First-principles data

With r²SCAN+rVV10, we obtain for NH2 adsorbed on α-quartz SiO2(0001) with 9.7 F per nm² (coverage 0.70 per nm², intact) (remark: not checked against measurements) an adsorption energy (negative if bound) of -0.46 eV. Calculations on Mn solute at the Σ9 (114)[1-10] STGB in fcc Ir (Ir-site substitution, solute areal density 0.8 nm⁻²) with LDA + Landauer transport (remark: the same calculation in r2SCAN missed its lab check on pure metals' clean boundaries; a lower structure may exist; what a magnetic solute adds depends strongly on the functional; may not be converged) yield a RA_↑ of 1.12 fΩ m² and an AR_↓ of 1.14 fΩ m². With LAK on r²SCAN geometries, we obtain for a Zn atom (bonded to 4 O; 3.97 Å from the defect) at an O vacancy (charge +2; the missing O was bonded to 4 Zn; nearest metals Zn at 1.9 Å, Zn at 2.0 Å, Zn at 2.2 Å, Zn at 2.5 Å and Zn at 3.4 Å) in amorphous phase of In-Ga-Zn-O with 1:1:4 cation stoichiometry (remark: such values missed their lab check; a learned potential made the glass; includes a lasting rearrangement of the glass) a QCC C_Q for Zn-67 of 29.6 MHz. Calculations on 0.781 at.% Ti-substituted Ge (Fd-3m, impurity density 3.4×10²⁰ cm⁻³) (neutral dopants in a periodic supercell, undoped r2SCAN lattice parameters, without SOC, CBM taken at L) with HSE06 on r²SCAN geometries (remark: not checked against measurements) yield a doping-induced valence band edge shift (aligned at the host cores) of -0.071 eV, a Bloch character retained by the valence band edge of 93 %, a VBM weight on Ti of 3.4 %, a ΔE<sub>CBM</sub> (doped minus undoped, host cores aligned) of 0.032 eV, a band-unfolding weight of the CBM state of 94 % and a percentage contribution of titanium to the conduction band minimum (CBM) of 0.2 %. Calculations on a surface O atom (bonded to H and 2 Zr; donating an H bond to O; 0.1 Å above the adsorbate-free surface's top heavy atom) beside reacted acetylacetone (enol) (split into C5H7O2 (on Zr) and H (on O)) on pristine monoclinic ZrO<sub>2</sub>(001) (θ = 0.93 nm⁻²) with HSE06 ΔSCF on r²SCAN+rVV10 geometries (remark: its lab check passed, but had no case like this; the surface is metastable, as it has a lower form; other products may be lower) yield an O 1s core ionization energy (relative to the vacuum level of the surface with no adsorbate, calibrated using one experimental peak) of 537.04 eV and an O 1s relative binding energy (substrate line set to zero) of 1.36 eV. With LAK ΔSCF on r²SCAN geometries, we obtain for an In atom (neighbours O at 2.13, 2.14, 2.14, 2.21 and 2.21 Å; H at 1.92 Å; nearest metal Ga at 3.17 Å; 1.92 Å from the defect) at interstitial H (charge -1; as H on metal; nearest metals In at 1.9 Å, In at 1.9 Å, In at 2.8 Å, Ga at 3.0 Å and Ga at 3.1 Å) in amorphous In-Ga-Zn oxide (In:Ga:Zn = 2:3:1) (remark: not checked against measurements; a learned potential made the glass; usually not the lowest form at this charge; includes a lasting rearrangement of the glass; without the cell's charged background, about 0.2 eV higher per unit of positive charge) an In 3d core-level binding energy shift relative to the In average in the defect-free film of -0.59 eV. With r2SCAN meta-GGA, we obtain for an ordered alloy with zinc at a site fraction x = 1/16 on the tungsten sublattice of W (space group Im-3m, no. 229) (W<sub>15</sub>Zn cell in Pm-3m, no net charge, uniaxial-stress tension in [100], other stress components zero) a bond length d of the most stretched W–W pair at a tensile strain of 0% of 3.176 Å, a bond length d of the most stretched W–W pair at a tensile strain of 1% of 3.210 Å, a bond length d of the most stretched W–W pair at a tensile strain of 2.5% of 3.263 Å, a bond length d of the most stretched W–W pair at a tensile strain of 5% of 3.351 Å, a bond length d of the most stretched W–W pair at a tensile strain of 7.5% of 3.440 Å and a bond length d of the most stretched W–W pair at a tensile strain of 10% of 3.528 Å. Calculations on mode I cleavage on (001) in TiBaO<sub>3</sub> (space group P4mm, no. 99) (tetragonal perovskite structure, cut at a 1.97 Å interplanar spacing, O and Ba terminations on opposite sides) with r2SCAN meta-GGA (remark: in r2SCAN the structure is unstable, or nearly so, even before it's strained) yield a cleavage stress σ at an opening of 1.4 Å (unrelaxed) of 9.60 GPa, a cleavage stress σ at an opening of 1.9 Å (unrelaxed) of 6.58 GPa, a cleavage stress σ at an opening of 2.6 Å (unrelaxed) of 4.16 GPa and a cleavage stress σ at an opening of 3.6 Å (unrelaxed) of 1.92 GPa. With r2SCAN meta-GGA, we obtain for NbN (space group Fm-3m) (under a constant hydrostatic pressure of 4 GPa, in tension along [111], other stresses relaxed, stress and strain counted from the hydrostatic state) (remark: in r2SCAN the structure is unstable, or nearly so, even before it's strained) a transverse strain ε_[1-10] under an applied tensile strain of 15% of -5.4 %, a transverse strain ε_[1-10] under an applied tensile strain of 17.5% of -6.1 %, a transverse strain ε_[1-10] under an applied tensile strain of 20% of -6.6 %, a transverse strain ε_[1-10] under an applied tensile strain of 22.5% of -7.0 %, a transverse strain ε_[1-10] under an applied tensile strain of 25% of -7.4 % and a transverse strain ε_[1-10] under an applied tensile strain of 27.5% of -7.7 %. With HSE06 hybrid DFT, we obtain for the silver-nitrogen pair (Ag<sub>Zn</sub>–N<sub>O</sub>) in ZnO (charge -1, spin 1/2, about C3v symmetry, nucleus: O with 4 Zn at 1.98 Å, 5.41 Å from the atom with the most spin) an isotropic hyperfine parameter a for ¹⁷O of -1.75 MHz, an A<sub>dip</sub>(¹⁷O) (A∥ = A<sub>iso</sub> + 2A_dip) of -0.21 MHz, a quadrupolar coupling constant χ of oxygen-17 of 0.14 MHz, an EFG asymmetry parameter η of 0.00 and a local spin population from Voronoi analysis of 0.002 electrons. With rev-vdW-DF2, we obtain for adsorbed CH<sub>3</sub>NC(CH<sub>3</sub>)NCH<sub>2</sub> on Al-terminated Ni<sub>2</sub>Al<sub>3</sub>(10-11) (remark: this method missed its lab check on binding energies) a free energy of adsorption with harmonic vibrational contributions at 200 °C and 10 Pa of -2.53 eV, a free energy of adsorption with harmonic vibrational contributions at 300 °C and 10 Pa of -2.22 eV and a free energy of adsorption with harmonic vibrational contributions at 400 °C and 10 Pa of -1.91 eV. With r²SCAN with a full core hole, we obtain for an O atom (neighbours Zn at 1.99 Å (which has 4 O), In at 2.09 Å (6 O), In at 2.11 Å (5 O), In at 2.43 Å (6 O)) in amorphous InZnO_x (In/Zn = 1/2) (no defects, quench #7, broadening = 1 eV, energy calibrated to expt. ZnO peak) (remark: not checked against measurements; a learned potential made the glass) a maximum cross-section σ<sub>max</sub> of the 1st of 4 O K-edge absorption peaks of 0.68 Mb, an O K-edge absorption cross section at the 2nd of 4 peaks of 0.73 Mb, a maximum cross-section of the 3rd of 4 peaks in the O K-edge absorption spectrum of 0.94 Mb and a σ<sub>abs</sub> at the 4th of 4 O K-edge maxima of 0.41 Mb. With BEEF-vdW + harmonic transition-state theory on rescaled rev-vdW-DF2 geometries and vibrations, we obtain for outdiffusion of atomic fluorine at the silicon/titanium-terminated Ti<sub>5</sub>Si<sub>3</sub>(0001) surface (adsorbate density 4.2 F nm⁻² (2/cell), subsurface-to-surface path of the weakest-bound atom between its lowest-energy sites, initial depth up to 2.15 Å, remaining adsorbates on the surface) (remark: not checked against measurements; run without spin, though it may be magnetic; the saddle leads to a state with another adatom moved) a base-10 logarithm of the rate constant in s⁻¹ at 200 °C of 4.2, a base-10 logarithm of the rate constant in s⁻¹ at 300 °C of 5.6 and a base-10 logarithm of the rate constant in s⁻¹ at 400 °C of 6.7. Calculations on a gold interstitial defect in ZrSiO<sub>4</sub> (space group I4<sub>1</sub>/amd, no. 141) (most stable configuration on the diffusion path) with HSE06 hybrid DFT (remark: a rival form or path lies close; not checked against measurements) yield a relaxation volume (charge state -1, electron reservoir at the VBM) of 15.4 Å³ and a ΔV<sub>rel</sub> (q = -1, E<sub>F</sub> = E<sub>C</sub>) of 11.0 Å³. With rev-vdW-DF2, we obtain for the reaction Ru(Me-amd)2(CO)2* → Ru(CH3NC(CH3)NCH2)(Me-amd)(CO)2* + H* on Ru(0001) precovered with 12.6 Si per nm² (1.59 nm² cell, Me-amd: N,N'-dimethylacetamidinate) (remark: this method missed its lab check on clean surfaces' barriers; the surface itself rearranges; an adsorbed state may be short-lived; the layer has a lower arrangement that the search missed; the search may have missed a lower arrangement of the layer) a forward activation barrier from the adsorbed reactant of 0.53 eV. With r2SCAN meta-GGA, we obtain for a free-standing (001) slab, 1.14 nm thick, of TaP (space group I4<sub>1</sub>md, no. 109) (non-symmetric slab, 8 layers of atoms, tantalum-terminated upper face decorated with ordered oxygen adatoms at an areal density of 9 nm⁻²) a relaxed d_1,2 (top layer = 1) of 1.153 Å, a relaxed d_2,3 (top layer = 1) of 1.837 Å and a relaxed d_3,4 (top layer = 1) of 0.976 Å.